Calculated properties

At the PBEsol on r2SCAN+rVV10 geometries level, a ferroelectric Pca2_1 Hf₀.₅Zr₀.₅O₂(111) film sandwiched between Ru(0001) electrodes under short-circuit conditions (6 cation planes thick, ordered alloy, hcp Ru strained to fit the film, abrupt single-domain model, polarization counted from cubic fluorite, with 1/2 O removed and 1/2 F added for each outermost cation at its top interface, at the top electrode) (remark: the same calculation in r2SCAN+rVV10 missed its lab check; includes any change in the interface's bonding) shows an n-type Schottky barrier for P away from the electrode relative to P toward it of -0.26 eV.
According to PBEsol with a finer k-mesh on r2SCAN+rVV10 geometries, a ferroelectric Pca2_1 Hf₀.₅Zr₀.₅O₂(001) film sandwiched between W(110) electrodes under short-circuit conditions (8 cation planes thick, ordered alloy, bcc W strained to fit the film, abrupt single-domain model, polarization counted from cubic fluorite, with 1/6 O removed for each outermost cation at its top interface, at the top electrode) (remark: the same calculation in r2SCAN+rVV10 missed its lab check; includes any change in the interface's bonding) has an n-type Schottky barrier for P away from the electrode relative to P toward it of -0.14 eV.
According to PBEsol on r2SCAN+rVV10 geometries, the short-circuited TiN(111)/wz-Al₀.₆₇Sc₀.₃₃N(0001)/TiN(111) heterostructure with each electrode terminated by its Ti plane (8 cation planes thick, ordered alloy with zigzag chains of the rarer cation, at -1% biaxial strain, rock-salt TiN strained to fit the film, abrupt single-domain model) (remark: the same calculation in r2SCAN+rVV10 missed its lab check; the electrode is strained by up to 6.5%; includes any change in the interface's bonding) has an n-type Schottky barrier for P away from the electrode relative to P toward it of -1.01 eV.
According to LDA on r2SCAN+rVV10 geometries, a short-circuited metal-ferroelectric-metal capacitor with (001)-oriented Pca21 Hf₀.₅Zr₀.₅O₂ and TiN(110) electrodes (8 cation planes thick, ordered alloy, rock-salt TiN strained to fit the film, abrupt single-domain model, polarization counted from cubic fluorite) (remark: the same calculation in r2SCAN+rVV10 missed its lab check; includes any change in the interface's bonding) has an n-type Schottky barrier for P away from the electrode relative to P toward it of 1.06 eV.
According to LDA on r2SCAN+rVV10 geometries, a ferroelectric Pca2_1 Hf₀.₅Zr₀.₅O₂(001) film sandwiched between Mo(110) electrodes under short-circuit conditions (8 cation planes thick, ordered alloy, bcc Mo strained to fit the film, abrupt single-domain model, polarization counted from cubic fluorite, with 1/2 F added for each outermost cation at its top interface, at the top electrode) (remark: the same calculation in r2SCAN+rVV10 missed its lab check; includes any change in the interface's bonding) has an n-type Schottky barrier for P away from the electrode relative to P toward it of -0.33 eV.